Simulation summary

Compound & Case & Theory & Remark & Result \\
\hline
amorphous WO$_3$, OH coverage 4.1 nm⁻² (native WOx model) & MoO2Cl2 adsorbed on a full inhibitor layer of 3-hexyne (bound by hexyne + H* → C6H11*; 2.7 per nm²), less one molecule per cell,, 10 Pa gas pressure, 1.46 nm² cell & transition-state theory on optB88-vdW//r2SCAN+rVV10 & not checked against measurements; one patch of a glass that a learned potential made; with estimated vibrations & lg θ$_{eq}$ for molecular adsorption at 400 °C, with no reactions considered -8.0 \\
amorphous HfO$_2$ with 6.7 OH/nm² & (cyclopentadienyl)trimethoxohafnium adsorbed on a full inhibitor layer of aniline (bound by aniline + OH* → C6H6N* + H2O; 4.2 per nm²), less one molecule per cell,, 10 Pa gas pressure, 1.19 nm² cell & transition-state theory on optB88-vdW//r2SCAN+rVV10 & not checked against measurements; it binds more strongly between the inhibitors; one patch of a glass that a learned potential made; rates may be too high at low temperature; with estimated vibrations & lg θ$_{eq}$ for molecular adsorption at 250 °C, with no reactions considered -3.6 \\
bare Cu(111) & tris(dimethylamino)silane adsorbed on a full inhibitor layer of aniline (bound by aniline → C6H6N* + ½ H2; 5.4 per nm²), less one molecule per cell,, 1.48 nm² cell, gas at 10 Pa & transition-state theory on optB88-vdW//r2SCAN+rVV10 & not checked against measurements; with estimated vibrations & lg θ$_{eq}$ for molecular adsorption at 250 °C, with no reactions considered -8.1 \\
SiO$_2$(101) (α-cristobalite, 4.9 surface Cl/nm²) & MoOCl4 adsorbed, 10 Pa gas pressure, 1.63 nm² cell & transition-state theory on rev-vdW-DF2//r2SCAN+rVV10 & not checked against measurements & lg θ$_{eq}$ for molecular adsorption at 250 °C, with no reactions considered -9.8 \\
W (110), bare & ZrCl4 adsorbed on a full inhibitor layer of butanethiol (bound by BuSH → C4H9S* + ½ H2; 6.1 per nm²), 10 Pa gas pressure, 1.48 nm² cell & transition-state theory on rev-vdW-DF2//r2SCAN+rVV10 & not checked against measurements; with estimated vibrations & lg θ$_{eq}$ for molecular adsorption at 250 °C, with no reactions considered -9.8 \\
bare TiN(100) & Mo(CO)6 adsorbed on a full inhibitor layer of pyridine (bound by pyridine → C5H4N* + ½ H2; 4.5 per nm²), less one molecule per cell,, 1.78 nm² cell, gas at 10 Pa & transition-state theory on rev-vdW-DF2//r2SCAN+rVV10 & not checked against measurements; its electronic state is in doubt; with estimated vibrations & lg θ$_{eq}$ for molecular adsorption at 250 °C, with no reactions considered -9.2 \\
Mo (110), bare & MoCl5 adsorbed on a full inhibitor layer of hexanethiol (bound by HexSH → C6H13S* + ½ H2; 5.9 per nm²), 10 Pa gas pressure, 1.54 nm² cell & transition-state theory on r2SCAN+rVV10 & not checked against measurements; each molecule is taken to wait as the bound ion; the adsorbed precursor is ionized, so this holds only at about one per cell; with estimated vibrations & lg θ$_{eq}$ for molecular adsorption at 400 °C, with no reactions considered -2.9 \\
Ru (10-10), bare & MoO2Cl2 adsorbed on a full inhibitor layer of aniline (bound by aniline → C6H6N* + ½ H2; 3.3 per nm²), 10 Pa gas pressure, 0.92 nm² cell & transition-state theory on optB88-vdW//r2SCAN+rVV10 & not checked against measurements; its electronic state is in doubt; r2SCAN+rVV10's magnetism here may be an artefact; the inhibitors move aside, over an unknown barrier; with estimated vibrations & lg θ$_{eq}$ for molecular adsorption at 400 °C, with no reactions considered -3.8 \\
bare NiAl(110) surface & bis(ethylcyclopentadienyl)ruthenium adsorbed on a full inhibitor layer of butanethiol (bound by BuSH → C4H9S* + ½ H2; 6.5 per nm²), 10 Pa gas pressure, 0.92 nm² cell & transition-state theory on rev-vdW-DF2//r2SCAN+rVV10 & not checked against measurements; crowded by its periodic images; with estimated vibrations & lg θ$_{eq}$ for molecular adsorption at 250 °C, with no reactions considered -8.9 \\
Co native oxide surface model: wurtzite CoO(0001), 5.7 OH/nm², all bridging & bis(ethylcyclopentadienyl)ruthenium adsorbed on a full inhibitor layer of (dimethylamino)trimethylsilane (bound by SiMe3(NMe2) + H* → SiC3H9* + C2H7N; 2.8 per nm²), 10 Pa gas pressure, 1.40 nm² cell & transition-state theory on optB88-vdW//r2SCAN+rVV10 & not checked against measurements; this method nearly closes the oxide's gap; with estimated vibrations & lg θ$_{eq}$ for molecular adsorption at 250 °C, with no reactions considered -7.4 \\
amorphous InGaZnO$_4$ with 6.9 OH/nm² & (cyclopentadienyl)tris(dimethylamido)hafnium adsorbed, 10 Pa gas pressure, 1.16 nm² cell & transition-state theory on r2SCAN+rVV10 & not checked against measurements; one patch of a glass that a learned potential made; the slab has a lower form & lg θ$_{eq}$ for molecular adsorption at 250 °C, with no reactions considered 0.0 \\
H-passivated 4H-SiC(0001) with one H atom per top-layer Si & tetrakis(ethylmethylamido)hafnium adsorbed, 10 Pa gas pressure, 1.56 nm² cell & transition-state theory on ωB97M-V//r2SCAN+rVV10 & not checked against measurements; on the hexagonally stacked one of this polytype's two terraces & lg θ$_{eq}$ for molecular adsorption at 250 °C, with no reactions considered -8.1 \\